| Formula | Space group | Case | Functional | Remark | Result |
|---|---|---|---|---|---|
| Ta$_{2}$AlW$_{6}$Ti$_{3}$ | Imm2 | - | r2SCAN | - | density of states N(E) averaged over approximately E$_{F}$ ± 0.4 eV 0.888 states/eV per atom; highest Gamma-point phonon wavenumber of the calculated cell 309.2 1/cm; mixing enthalpy with respect to Imm2 TaW$_{2}$Ti and Imm2 AlW$_{2}$Ti 28.96 meV atom⁻¹ |
| SrScIn | P4/nmm | - | LDA (VWN) | - | density of states N(E) averaged over approximately E$_{F}$ ± 0.4 eV 0.834 states/eV per atom |
| Ba$_{2}$FeAg | R3m | with the lattice vectors of Ba$_{2}$FeLi | PBEsol | - | density of states N(E) averaged over approximately E$_{F}$ ± 0.4 eV 1.359 states/eV per atom; maximum atom-resolved spin moment 2.724 μ_B |
| TaRuNiCu | P-1 | - | HSE06 | - | density of states N(E) averaged over approximately E$_{F}$ ± 0.4 eV 0.209 states/eV per atom |
| Sr$_{2}$Ag$_{8}$ZnHg | P$\bar{6}$m2 | - | optB88-vdW | - | density of states N(E) averaged over approximately E$_{F}$ ± 0.4 eV 0.378 states/eV per atom; highest Gamma-point phonon wavenumber of the calculated cell 216.2 1/cm |
| zinc germanium diarsenide (ZnGeAs$_{2}$) | C2 | - | PBEsol | - | density of states N(E) averaged over approximately E$_{F}$ ± 0.4 eV 0.096 states/eV per atom |
| cobalt digermanide (CoGe$_{2}$) | Cmce | +3% (100) biaxial strain, out-of-plane dimension fixed | PBEsol | - | density of states N(E) averaged over approximately E$_{F}$ ± 0.4 eV 0.521 states/eV per atom; total energy per atom referenced to zero strain 25.08 meV atom⁻¹; average of the two in-plane principal stresses (tension taken as positive) 8.834 GPa |
| CSi$_{3}$ | P3m1 | - | PBEsol | - | density of states N(E) averaged over approximately E$_{F}$ ± 0.4 eV 0.209 states/eV per atom |
| In$_{5}$AlP$_{4}$Bi$_{2}$ | P3m1 | - | v2-sregTM | - | density of states N(E) averaged over approximately E$_{F}$ ± 0.4 eV 0.164 states/eV per atom |
| Y6InBiC2 | Fm-3m | - | SCAN | - | density of states N(E) averaged over approximately E$_{F}$ ± 0.4 eV 0.439 states/eV per atom |
| TiCu$_{2}$Pd | P4/mmm | - | r²SCAN+rVV10 | - | density of states N(E) averaged over approximately E$_{F}$ ± 0.4 eV 0.944 states/eV per atom; spin polarisation in the vicinity of the Fermi level 34.10 %; maximum atom-resolved spin moment 0.954 μ_B |
| TiMoCN | P$\bar{6}$ | with the lattice vectors of ZrMoCN | optB88-vdW | - | density of states N(E) averaged over approximately E$_{F}$ ± 0.4 eV 0.487 states/eV per atom |
| SrCaY₂Au₄Zn₄ | C2/m | +2.4% (001) biaxial strain | PBEsol | doubtful: the average over energy may be far from the value at the Fermi level itself, and can even change the other way | density of states N(E) averaged over approximately E$_{F}$ ± 0.4 eV 0.621 states/eV per atom |
| V$_{6}$Mo$_{3}$MnCr$_{2}$ | Cmmm | under uniaxial strain of +2.4% in the [010] direction, other dimensions fixed | HSE06 | - | density of states N(E) averaged over approximately E$_{F}$ ± 0.4 eV 0.604 states/eV per atom |
| AlB2-type ScZn$_{2}$ | - | - | BEEF-vdW | - | density of states N(E) averaged over approximately E$_{F}$ ± 0.4 eV 0.738 states/eV per atom |
| SnPbC$_{3}$Si$_{3}$ | Pm | - | HSE12s | - | density of states N(E) averaged over approximately E$_{F}$ ± 0.4 eV 0.182 states/eV per atom; shear modulus (VRH average) 40.89 GPa; aggregate Young's modulus Y (VRH) 100.4 GPa; highest Gamma-point phonon wavenumber of the calculated cell 902.4 1/cm; Poisson's ratio ν$_{H}$ in the Hill approximation 0.227; aggregate compressional wave velocity V$_{P}$ 4.440 km/s |